Calculated properties

## benitoite-type BaSi4O9
r²SCAN results
epitaxial strain on 4H-SiC(0001) at the optimal symmetry-conserving lattice match: 5.5 %
minimum coincidence cell area A_min on 4H-SiC(0001) for a misfit of at most 2%: 107 Å²
misfit strain for the best simple symmetry-preserving match to 4H-SiC(0001): 5.5 %
epitaxial strain on 4H-SiC(0001) at the optimal simple lattice match: 5.5 %